Compound, Space group, Theory, Calculated band-gap energy [eV]
Ti2Cu2GeSiSb2, P-4m2, HSE06, 0.00